Calculated properties

With r²SCAN+SOC, we obtain for neutral Bi on the Sr site in Sr2Bi2O2Te3 (space group C2/m) (27-atom supercell, referenced to the pure elements) (remark: doubtful: it includes the strain energy of another functional's geometry) an E_f of 5.1 eV. Calculations on a Cl atom occupying an O lattice site (next to 1 Ca and 2 Sn) in K2CaSnO4 (space group P2/m) (1 out of 16) with HSE06 hybrid DFT (remark: doubtful: it includes the strain energy of another functional's geometry) yield an energy of substitution of 2.9 eV. Calculations on KNaSr2Br6 (space group R3) with DFT (PBEsol) yield a harmonic average of the effective mass of holes over crystal directions of 1.181 m_0, a G_Hill of 5.99 GPa, a Hill Young's modulus EH of 16.25 GPa, an elastic constant C11 of 27.26 GPa, an elastic constant C12 of 16.60 GPa and an elastic constant C13 of 14.97 GPa. Calculations on the (100) surface of MgAg2GeSe4 (space group I-4) (8.9 Å film) with DFT (PBEsol) yield an E_vac − E_CBM of 4.6 eV. Calculations on a (0001) surface slab of Sc6Sn2O (~10 Å thick, indexed on the ordered crystal's axes) with HSE06 hybrid DFT yield a calculated energy gap of 0.0 eV. With BEEF-vdW, we obtain for the (001) surface of CsYbI3 (space group Pnma) (8.3 Å slab) (remark: doubtful: it includes the strain energy of another functional's geometry) a surface energy γ of 0.2 J m⁻². Calculations on a Cd atom occupying an Al lattice site (site 3 of 3) in Sr2Au3AgAl4 (space group C222) (1 out of 12) with DFT-LDA (remark: doubtful: it includes the strain energy of another functional's geometry) yield an energy of substitution of 0.6 eV. Calculations on neutral interstitial Sb in Al6As5Sb (space group R3) (48-atom supercell, referenced to the pure elements) with HSE06 hybrid DFT yield an E_f of 3.8 eV. Calculations on a neutral Co vacancy in NpCo2 (space group Fd-3m) (24-atom supercell) with DFT (PBEsol) yield an electron spin polarization in an energy window around EF of 25.82 %. With SOGGA, we obtain for Y3AlC3 (space group Pmma) a density of electronic states g(E) within roughly 0.4 eV on either side of the Fermi level of 0.319 states/eV per atom. Calculations on the (10-10) surface of Cs2ThI6 (space group P-3m1) (21.7 Å slab) with HISS+SOC yield a calculated smallest valence-to-conduction band gap at the same k-point of 4.238 eV. Calculations on a Cu atom occupying an Al lattice site (6-fold site) in δ-Al3Ni2 (1 out of 18) with PET-OMat-S (machine-learned potential) yield an energy of substitution of 1.4 eV. Calculations on neutral interstitial Hg in MgHgSe2 (space group P21/m) (32-atom supercell) with evGW0@r²SCAN yield a calculated max. energy gap near EF of 0.902 eV and a calculated gap between the highest occupied and lowest unoccupied levels of 0.902 eV. With r2SCAN meta-GGA, we obtain for ZrFe2Sn (space group Fm-3m) a photon energy at which the absorption coefficient reaches 10 μm⁻¹ of 1.044 eV, a n(589 nm) of 4.356, a n(193 nm) of 1.705 and an extinction coefficient at 193 nm of 2.244. Calculations on a Ge atom occupying a Si lattice site in MgSiO3 post-perovskite (1 out of 6) with HSE06 hybrid DFT yield a calculated max. energy gap near EF of 6.449 eV and a calculated gap between the highest occupied and lowest unoccupied levels of 6.449 eV. Experiment gives undoped MgSiO3 (enstatite, Pbca) a band gap of 8.8 eV (300 K, normal-incidence specular reflectance). Calculations on a neutral N vacancy (site 1 of 2) in Ga6N2P3As (space group P3m1) (36-atom cell) with r2SCAN meta-GGA (remark: doubtful) yield a net μ_spin per cell of 0.372 Bohr magnetons and a max. atomic spin moment ms of 0.031 Bohr magnetons. With HSE06+D3, we obtain for a 2D form of Ca2SCl2 (space group R-3m) (1L) a calculated smallest valence-to-conduction band gap at the same k-point of 5.492 eV. Calculations on the (100) surface of RbLiSe (space group P4/nmm) (20.5 Å slab) with SCAN (remark: doubtful: it includes the strain energy of another functional's geometry) yield a surface energy γ of 0.4 J m⁻². With mBEEF, we obtain for a 2D form of VS2 (space group Cmce) (3-layer slab) a max. atomic spin moment ms of 1.120 Bohr magnetons. Calculations on PdNi5PtGe4 (space group P3m1) with r2SCAN meta-GGA yield a density of electronic states g(E) within roughly 0.4 eV on either side of the Fermi level of 0.524 states/eV per atom. With optPBE-vdW, we obtain for a C atom occupying a N lattice site (site 1 of 4) in Hf3Ti4N7 (space group R-3m) (doped with 14.3% carbon) a density of electronic states g(E) within roughly 0.4 eV on either side of the Fermi level of 0.357 states/eV per atom. Calculations on CuNb2O6 (space group P-1) with r2SCAN meta-GGA (remark: not the ground state) yield a harmonic average of the effective mass of holes over crystal directions of 1.263 m_0 and a max. atomic spin moment ms of 0.692 Bohr magnetons. Calculations on Sc2CoAs (space group Amm2) with PET-OMat-S (machine-learned potential) yield a bulk modulus K of 102 GPa. With EAM (force field), we obtain for Fe7Co (space group Fmmm) an atomic volume of 12 Å^3/atom. With DFT (PBEsol), we obtain for the (001) surface of MoIr2 (space group Cmcm) (10.9 Å film) a density of electronic states g(E) within roughly 0.2 eV on either side of the Fermi level of 0.895 states/eV per atom. With r2SCAN meta-GGA, we obtain for the (010) surface of Sc6Zn5Sn (space group Cmmm) (7.1 Å slab) an average nearest-neighbor distance ⟨dNN⟩ of 2.883 angstrom, a slab thickness d between the centres of the outermost atoms of 4.891 angstrom and a closest atom–atom distance of 2.831 angstrom. With r2SCAN meta-GGA, we obtain for a neutral Ru vacancy (next to 2 Nb, 2 Ta and 4 Ti) in Ti3Ta2NbRu6 (space group I4/mmm) (24-atom supercell) an average nearest-neighbor outward relaxation at the defect site of -0.069 angstrom and a displacement d_max of the most displaced host atom of 0.091 angstrom. With HSE06 hybrid DFT, we obtain for the (101) surface of CaZn4Al2 (space group I4/mmm) (4.1 Å slab) a calculated energy gap of 0.0 eV. With DFT (PBEsol), we obtain for neutral Co on the Ga site in Hf2Ir2Co2InGa (space group P-4m2) (32-atom supercell) an average nearest-neighbor outward relaxation at the defect site of -0.009 angstrom and a displacement d_max of the most displaced host atom of 0.028 angstrom. Calculations on Ta3NbCo8 (space group P-4m2) with r2SCAN meta-GGA yield a cell length a of 4.780 angstrom and a unit-cell parameter c of 6.760 angstrom. With r²SCAN+SOC, we obtain for a neutral Cu-on-Mg antisite in SrMgCu2 (space group P63/mmc) (32-atom cell, from the pure elements) an E_f of 0.1 eV. With r²SCAN+D3(BJ)-ATM, we obtain for the (110) surface of YScAuAg (space group F-43m) (9.8 Å slab) a surface energy γ of 1.3 J m⁻².